Within RPBE//r²SCAN+rVV10, the reaction Hf* + 4 F* + Si(CH3)3(OCH3)(g) → Hf vacancy + HfF3(OCH3)(g) + SiF(CH3)3(g) at a top Hf atom (originally bonded to 6 F) on (100) facet of HfF4 (1.52 nm² supercell) (remark: r2SCAN+rVV10 missed its lab check on which materials etch) is found to have a net reaction energy per atom removed of 0.61 eV.
Within r²SCAN+rVV10//rev-vdW-DF2, the Ta(NH)Br5*-to-Ta(HBr)NBr4* step on an ε-TaN(10-11) slab terminated by N atoms (remark: the same calculation in rev-vdW-DF2 missed its lab check; only an estimate, as no saddle converged) is found to have an activation energy from the adsorbed reactant of 1.21 eV.
Within LDA, antipolar orthorhombic (Pbca) HfO2 (stress-free) is found to have a shortest pseudocubic lattice parameter of 4.949 angstrom, a length of the middle pseudocubic axis of 5.001 angstrom and a longest cell edge in the pseudocubic setting of 5.177 angstrom.
1,2,4-triazole adsorbed on amorphous SiO2 with 4.1 OH per nm² (non-dissociative adsorption, θ = 0.69 nm⁻²) was studied in r²SCAN+rVV10 (remark: distant slab atoms move, so it may depend on the cell's size; one small patch, and a learned potential made the glass; the surface is metastable, as it has a lower form), where its E_def,surf equals 0.31 eV, its distortion energy of the adsorbate, E_dist,ads equals 0.03 eV, its interaction energy of adsorbate and substrate frozen in their adsorbed geometries equals -1.60 eV and its adsorption energy contribution from nonlocal vdW correlation equals -0.30 eV.